compound	space group	case	method	result
Sn4ZnSe5	I4/mmm	-	r2SCAN	E_f -0.41 eV per atom
TiPdSi2	Pmc21	+0.5% biaxial strain in the (100) plane	LDA (VWN)	DOS within ~0.2 eV of E_F 0.435 states/eV per atom
MgCdZn2O4	Cm	+2% biaxial strain in the (001) plane	MACE-MPA-0 (machine-learned potential)	strain energy 4.259 meV per atom; direction-averaged in-plane stress σ_ip (positive for tension) 2.534 GPa
trigonal AlLiO₂	P3m1, trigonal	-	optB88-vdW	calculated band-gap energy 1.92 eV
rhombohedral Al₂GaIn₂P₅	R3m, rhombohedral	ε_biax = +1% in the (101̄0) plane	GFN1-xTB (tight binding)	atomic volume 23.7 Å^3/atom
orthorhombic BaO₆PbZr₂	Pmm2, orthorhombic	-	MACE-MPA-0 (machine-learned potential)	lowest zone-centre optic mode frequency (negative when imaginary) 41.02 cm-1
YInN2	I41/amd	-	PBEsol	D_calc 7.121 g/cm3; mean distance to the closest neighbouring atom 2.302 Å; unit cell dimension a 4.830 Å; unit cell dimension c 9.267 Å; average In-site bond length (2 nearest neighbors) 2.288 Å
monoclinic Ca₄GeN₄	P2₁/c, monoclinic	ε_biax = -3% in the (010) plane	PBEsol	atomic volume 14.5 Å^3/atom